Computed values

Zr2S3Se, 2D slab | r²SCAN+SOC | ionization potential 6.43 eV
Mg2SSe (R-3m), +1.2% biaxial strain in the (11-20) plane | PBEsol | volume 19.1 Å³ per atom
Cu6SeS5 (#156) | PET-OMat-S (machine-learned potential) | formation energy -0.18 eV per atom
Al4P3Sb (#8) | LAK (remark: doubtful) | hole mass (harmonic mean over directions) 0.313 m_e
Ge2SSe (#11), +3.6% (001) biaxial strain, out-of-plane dimension fixed | rev-vdW-DF2 | energy relative to the unstrained cell 15.49 meV/atom | mean in-plane stress, positive in tension 2.892 GPa
GaAlAs2 (#156) | GFN1-xTB (tight binding) | bulk modulus 61 GPa
NiSi2 (Fm-3m), +1.5% shear strain between [001] and [110] | SevenNet-l3i5 (machine-learned potential) | energy relative to the unstrained cell 0.217 meV/atom | shear stress 0.348 GPa
LiTa2O5 (#63) | AM05 | calculated band gap 0.00 eV
Na2La2Ti3O10 (I4/mmm) | r²SCAN (remark: doubtful) | hole mass (harmonic mean over directions) 1.631 m_e
NbSSe (#187), uniaxially strained by +3% along [0001] | LDA (remark: doubtful) | density of states within about 0.4 eV of the Fermi level 0.699 states/eV per atom
SnGeO2 (P4/nmm) | HSE06 | calculated band gap 1.66 eV
CuZnTi2O6 (#146) | PBE+U | spin polarisation near the Fermi level -100 %